Simulation summary

AuCs2I6Sb (P4/mmm, #123) was studied in PET-MAD-S 1.6 (machine-learned potential), where its energy of formation equals -1.01 eV/atom. MoNbReS8W (Pmm2, #25) (+1% biaxial strain parallel to (010)) was studied in PBE+D3(BJ), where its density of states within about 0.4 eV of the Fermi level equals 0.352 states/eV per atom, its energy relative to the unstrained cell equals 2.188 meV/atom and its mean in-plane stress, positive in tension equals 2.267 GPa. Within PBEsol, Co3Mn2Ni3 (P-4m2, #115) (uniaxial [001] strain of +2%) is found to have a density of states within about 0.2 eV of the Fermi level of 1.487 states/eV per atom, a spin polarisation near the Fermi level of 14.65 % and a largest spin moment on one atom of 2.744 μB. Within WC, a free-standing 2D crystal of Bi2MnSe2Te2 is found to have a net moment of 0.71 μB/atom.